crystal & system & theory & remark & signed vertical distance of Co above the clean slab's top atoms [Å] & Co off-centering distance [Å] & shortest d(Co–Ti) [Å] & Bader charge on Co [e] & ΔM_slab [Bohr magnetons] & Δr_max (host atoms) [Å] \\
\hline
Co substituting for one N atom in the outermost layer of the TiN(100) surface & Co moves off-site on relaxation & rev-vdW-DF2 & a lower state may have been missed & 0.81 & 0.81 & 2.40 & -1.03 & 0.8 & 0.11 \\